HSE06+D3 predicts that Bi2O2(C4O4) (C2/m) has a 300 K lattice thermal conductivity (LTC) along a from the Peierls–Boltzmann equation using HSE06 of 0.81 W m-1 K-1, a lattice thermal conductivity along the b axis at room temperature from the Boltzmann transport equation with HSE06 of 2.68 W m-1 K-1, a HSE06 κ<sub>ph</sub>(300 K) along the crystallographic c axis from the Peierls–Boltzmann equation of 3.67 W m-1 K-1, a fraction of the scattering of heat-carrying phonons arising from four-phonon (4ph) processes in an HSE06 Boltzmann transport calculation at room temperature of 25.0 %, a largest principal value of the lattice thermal conductivity tensor at room temperature (HSE06, phonon BTE) of 3.69 W m-1 K-1 and a Λ at κ<sub>cum</sub>/κ<sub>L</sub> = 0.5 (HSE06 phonon BTE, 300 K) of 6.9 nm.

HSE06 gives CdAlSbS (R3m) a 300 K lattice thermal conductivity (LTC) along a from the Peierls–Boltzmann equation using HSE06 of 10.40 W m-1 K-1, a lattice thermal conductivity along the b axis at room temperature from the Boltzmann transport equation with HSE06 of 10.40 W m-1 K-1, a HSE06 κ<sub>ph</sub>(300 K) along the crystallographic c axis from the Peierls–Boltzmann equation of 9.29 W m-1 K-1, a Λ at κ<sub>cum</sub>/κ<sub>L</sub> = 0.5 (HSE06 phonon BTE, 300 K) of 134.6 nm, a directionally averaged lattice thermal conductivity κ<sub>L</sub> of the isotopically pure crystal at room temperature from the HSE06 phonon BTE of 10.23 W m-1 K-1 and a fraction of the scattering of heat-carrying phonons arising from four-phonon (4ph) processes in an HSE06 Boltzmann transport calculation at room temperature of 15.2 %.

HSE06 gives PdSO<sub>4</sub> (C2/c) a 300 K lattice thermal conductivity (LTC) along a from the Peierls–Boltzmann equation using HSE06 of 9.78 W m-1 K-1, a lattice thermal conductivity along the b axis at room temperature from the Boltzmann transport equation with HSE06 of 4.60 W m-1 K-1, a HSE06 κ<sub>ph</sub>(300 K) along the crystallographic c axis from the Peierls–Boltzmann equation of 8.56 W m-1 K-1, a Λ at κ<sub>cum</sub>/κ<sub>L</sub> = 0.5 (HSE06 phonon BTE, 300 K) of 53.9 nm, a directionally averaged lattice thermal conductivity κ<sub>L</sub> of the isotopically pure crystal at room temperature from the HSE06 phonon BTE of 7.59 W m-1 K-1 and a fraction of the scattering of heat-carrying phonons arising from four-phonon (4ph) processes in an HSE06 Boltzmann transport calculation at room temperature of 29.5 %.

HSE06 predicts that BaCuScS3 (Cmcm) has a 300 K lattice thermal conductivity (LTC) along a from the Peierls–Boltzmann equation using HSE06 of 4.08 W m-1 K-1, a lattice thermal conductivity along the b axis at room temperature from the Boltzmann transport equation with HSE06 of 2.17 W m-1 K-1, a HSE06 κ<sub>ph</sub>(300 K) along the crystallographic c axis from the Peierls–Boltzmann equation of 2.44 W m-1 K-1, a Λ at κ<sub>cum</sub>/κ<sub>L</sub> = 0.5 (HSE06 phonon BTE, 300 K) of 14.8 nm, a directionally averaged lattice thermal conductivity κ<sub>L</sub> of the isotopically pure crystal at room temperature from the HSE06 phonon BTE of 2.91 W m-1 K-1 and a fraction of the scattering of heat-carrying phonons arising from four-phonon (4ph) processes in an HSE06 Boltzmann transport calculation at room temperature of 9.2 %.

HSE06 predicts that PdSeO4 (C2/c) has a 300 K lattice thermal conductivity (LTC) along a from the Peierls–Boltzmann equation using HSE06 of 8.05 W m-1 K-1, a lattice thermal conductivity along the b axis at room temperature from the Boltzmann transport equation with HSE06 of 3.47 W m-1 K-1, a HSE06 κ<sub>ph</sub>(300 K) along the crystallographic c axis from the Peierls–Boltzmann equation of 7.55 W m-1 K-1, a Λ at κ<sub>cum</sub>/κ<sub>L</sub> = 0.5 (HSE06 phonon BTE, 300 K) of 41.8 nm, a directionally averaged lattice thermal conductivity κ<sub>L</sub> of the isotopically pure crystal at room temperature from the HSE06 phonon BTE of 6.31 W m-1 K-1 and a fraction of the scattering of heat-carrying phonons arising from four-phonon (4ph) processes in an HSE06 Boltzmann transport calculation at room temperature of 35.4 %.

HSE06 gives LaZn<sub>3</sub>As<sub>3</sub> (Pnma) a 300 K lattice thermal conductivity (LTC) along a from the Peierls–Boltzmann equation using HSE06 of 1.18 W m-1 K-1, a lattice thermal conductivity along the b axis at room temperature from the Boltzmann transport equation with HSE06 of 2.60 W m-1 K-1, a HSE06 κ<sub>ph</sub>(300 K) along the crystallographic c axis from the Peierls–Boltzmann equation of 1.48 W m-1 K-1, a Λ at κ<sub>cum</sub>/κ<sub>L</sub> = 0.5 (HSE06 phonon BTE, 300 K) of 29.7 nm, a directionally averaged lattice thermal conductivity κ<sub>L</sub> of the isotopically pure crystal at room temperature from the HSE06 phonon BTE of 1.76 W m-1 K-1 and a fraction of the scattering of heat-carrying phonons arising from four-phonon (4ph) processes in an HSE06 Boltzmann transport calculation at room temperature of 7.0 %.

HSE06 gives Sr<sub>2</sub>Bi<sub>2</sub>O<sub>5</sub> (P2<sub>1</sub>/m) a 300 K lattice thermal conductivity (LTC) along a from the Peierls–Boltzmann equation using HSE06 of 1.48 W m-1 K-1, a lattice thermal conductivity along the b axis at room temperature from the Boltzmann transport equation with HSE06 of 3.00 W m-1 K-1, a HSE06 κ<sub>ph</sub>(300 K) along the crystallographic c axis from the Peierls–Boltzmann equation of 2.99 W m-1 K-1, a Λ at κ<sub>cum</sub>/κ<sub>L</sub> = 0.5 (HSE06 phonon BTE, 300 K) of 34.5 nm, a directionally averaged lattice thermal conductivity κ<sub>L</sub> of the isotopically pure crystal at room temperature from the HSE06 phonon BTE of 2.46 W m-1 K-1 and a fraction of the scattering of heat-carrying phonons arising from four-phonon (4ph) processes in an HSE06 Boltzmann transport calculation at room temperature of 7.4 %.

HSE06 gives Ca<sub>2</sub>Hf<sub>7</sub>O<sub>16</sub> (R-3) a 300 K lattice thermal conductivity (LTC) along a from the Peierls–Boltzmann equation using HSE06 of 4.50 W m-1 K-1, a lattice thermal conductivity along the b axis at room temperature from the Boltzmann transport equation with HSE06 of 4.50 W m-1 K-1, a HSE06 κ<sub>ph</sub>(300 K) along the crystallographic c axis from the Peierls–Boltzmann equation of 4.27 W m-1 K-1, a Λ at κ<sub>cum</sub>/κ<sub>L</sub> = 0.5 (HSE06 phonon BTE, 300 K) of 37.2 nm, a directionally averaged lattice thermal conductivity κ<sub>L</sub> of the isotopically pure crystal at room temperature from the HSE06 phonon BTE of 4.43 W m-1 K-1 and a fraction of the scattering of heat-carrying phonons arising from four-phonon (4ph) processes in an HSE06 Boltzmann transport calculation at room temperature of 4.6 %.

Measurements on La2S3 (phase not stated) find a thermal conductivity of 2.3 W/(m K) (293 K). Measurements on La2S3 (γ, Th3P4-defect structure, I-43d) find a thermal conductivity of 2.3 W/(m K). HSE06 gives alpha-La<sub>2</sub>S<sub>3</sub> a 300 K lattice thermal conductivity (LTC) along a from the Peierls–Boltzmann equation using HSE06 of 2.18 W m-1 K-1, a lattice thermal conductivity along the b axis at room temperature from the Boltzmann transport equation with HSE06 of 3.40 W m-1 K-1, a HSE06 κ<sub>ph</sub>(300 K) along the crystallographic c axis from the Peierls–Boltzmann equation of 1.71 W m-1 K-1, a Λ at κ<sub>cum</sub>/κ<sub>L</sub> = 0.5 (HSE06 phonon BTE, 300 K) of 19.7 nm, a directionally averaged lattice thermal conductivity κ<sub>L</sub> of the isotopically pure crystal at room temperature from the HSE06 phonon BTE of 2.44 W m-1 K-1 and a fraction of the scattering of heat-carrying phonons arising from four-phonon (4ph) processes in an HSE06 Boltzmann transport calculation at room temperature of 4.5 %.

HSE06 predicts that MgSc2O4 (Fd-3m) has a 300 K lattice thermal conductivity (LTC) along a from the Peierls–Boltzmann equation using HSE06 of 23.16 W m-1 K-1, a lattice thermal conductivity along the b axis at room temperature from the Boltzmann transport equation with HSE06 of 23.16 W m-1 K-1, a HSE06 κ<sub>ph</sub>(300 K) along the crystallographic c axis from the Peierls–Boltzmann equation of 23.16 W m-1 K-1, a Λ at κ<sub>cum</sub>/κ<sub>L</sub> = 0.5 (HSE06 phonon BTE, 300 K) of 111.1 nm, a directionally averaged lattice thermal conductivity κ<sub>L</sub> of the isotopically pure crystal at room temperature from the HSE06 phonon BTE of 23.33 W m-1 K-1 and a fraction of the scattering of heat-carrying phonons arising from four-phonon (4ph) processes in an HSE06 Boltzmann transport calculation at room temperature of 3.3 %.

HSE06 gives Mg5SeS4 (I4/mmm) a 300 K lattice thermal conductivity (LTC) along a from the Peierls–Boltzmann equation using HSE06 of 7.88 W m-1 K-1, a lattice thermal conductivity along the b axis at room temperature from the Boltzmann transport equation with HSE06 of 7.88 W m-1 K-1, a HSE06 κ<sub>ph</sub>(300 K) along the crystallographic c axis from the Peierls–Boltzmann equation of 5.34 W m-1 K-1, a Λ at κ<sub>cum</sub>/κ<sub>L</sub> = 0.5 (HSE06 phonon BTE, 300 K) of 31.6 nm, a directionally averaged lattice thermal conductivity κ<sub>L</sub> of the isotopically pure crystal at room temperature from the HSE06 phonon BTE of 7.17 W m-1 K-1 and a fraction of the scattering of heat-carrying phonons arising from four-phonon (4ph) processes in an HSE06 Boltzmann transport calculation at room temperature of 14.0 %.

Experimentally, Mg2Si (Fm-3m) has a thermal conductivity of 7.9 W/(m K) (antifluorite, lattice part) and a thermal conductivity of 7.78 W/(m K) (300 K). HSE06 predicts that Mg2Si (Fm-3m) has a 300 K lattice thermal conductivity (LTC) along a from the Peierls–Boltzmann equation using HSE06 of 11.63 W m-1 K-1, a lattice thermal conductivity along the b axis at room temperature from the Boltzmann transport equation with HSE06 of 11.63 W m-1 K-1, a HSE06 κ<sub>ph</sub>(300 K) along the crystallographic c axis from the Peierls–Boltzmann equation of 11.63 W m-1 K-1, a Λ at κ<sub>cum</sub>/κ<sub>L</sub> = 0.5 (HSE06 phonon BTE, 300 K) of 26.3 nm, a directionally averaged lattice thermal conductivity κ<sub>L</sub> of the isotopically pure crystal at room temperature from the HSE06 phonon BTE of 12.48 W m-1 K-1 and a fraction of the scattering of heat-carrying phonons arising from four-phonon (4ph) processes in an HSE06 Boltzmann transport calculation at room temperature of 7.9 %.

HSE06 predicts that Li<sub>3</sub>BiS<sub>3</sub> (R-3) has a 300 K lattice thermal conductivity (LTC) along a from the Peierls–Boltzmann equation using HSE06 of 1.76 W m-1 K-1, a lattice thermal conductivity along the b axis at room temperature from the Boltzmann transport equation with HSE06 of 1.76 W m-1 K-1, a HSE06 κ<sub>ph</sub>(300 K) along the crystallographic c axis from the Peierls–Boltzmann equation of 1.62 W m-1 K-1, a Λ at κ<sub>cum</sub>/κ<sub>L</sub> = 0.5 (HSE06 phonon BTE, 300 K) of 33.1 nm, a directionally averaged lattice thermal conductivity κ<sub>L</sub> of the isotopically pure crystal at room temperature from the HSE06 phonon BTE of 1.72 W m-1 K-1 and a fraction of the scattering of heat-carrying phonons arising from four-phonon (4ph) processes in an HSE06 Boltzmann transport calculation at room temperature of 10.0 %.

HSE06 gives ThHf<sub>2</sub>N<sub>4</sub> (Cmcm) (remark: k-mesh untested) a 300 K lattice thermal conductivity (LTC) along a from the Peierls–Boltzmann equation using HSE06 of 11.84 W m-1 K-1, a lattice thermal conductivity along the b axis at room temperature from the Boltzmann transport equation with HSE06 of 7.29 W m-1 K-1, a HSE06 κ<sub>ph</sub>(300 K) along the crystallographic c axis from the Peierls–Boltzmann equation of 7.07 W m-1 K-1, a directionally averaged lattice thermal conductivity κ<sub>L</sub> of the isotopically pure crystal at room temperature from the HSE06 phonon BTE of 8.75 W m-1 K-1 and a largest principal value of the lattice thermal conductivity tensor at room temperature (HSE06, phonon BTE) of 11.84 W m-1 K-1.

HSE06 predicts that Ca<sub>2</sub>Zr<sub>3</sub>O<sub>8</sub> (C2/m) has a 300 K lattice thermal conductivity (LTC) along a from the Peierls–Boltzmann equation using HSE06 of 4.80 W m-1 K-1, a lattice thermal conductivity along the b axis at room temperature from the Boltzmann transport equation with HSE06 of 6.79 W m-1 K-1, a HSE06 κ<sub>ph</sub>(300 K) along the crystallographic c axis from the Peierls–Boltzmann equation of 7.42 W m-1 K-1, a Λ at κ<sub>cum</sub>/κ<sub>L</sub> = 0.5 (HSE06 phonon BTE, 300 K) of 41.1 nm, a directionally averaged lattice thermal conductivity κ<sub>L</sub> of the isotopically pure crystal at room temperature from the HSE06 phonon BTE of 6.29 W m-1 K-1 and a fraction of the scattering of heat-carrying phonons arising from four-phonon (4ph) processes in an HSE06 Boltzmann transport calculation at room temperature of 4.3 %.

HSE06 predicts that CaO3 (Aea2) has a 300 K lattice thermal conductivity (LTC) along a from the Peierls–Boltzmann equation using HSE06 of 3.07 W m-1 K-1, a lattice thermal conductivity along the b axis at room temperature from the Boltzmann transport equation with HSE06 of 3.28 W m-1 K-1, a HSE06 κ<sub>ph</sub>(300 K) along the crystallographic c axis from the Peierls–Boltzmann equation of 3.08 W m-1 K-1, a Λ at κ<sub>cum</sub>/κ<sub>L</sub> = 0.5 (HSE06 phonon BTE, 300 K) of 10.0 nm, a directionally averaged lattice thermal conductivity κ<sub>L</sub> of the isotopically pure crystal at room temperature from the HSE06 phonon BTE of 3.15 W m-1 K-1 and a fraction of the scattering of heat-carrying phonons arising from four-phonon (4ph) processes in an HSE06 Boltzmann transport calculation at room temperature of 38.3 %.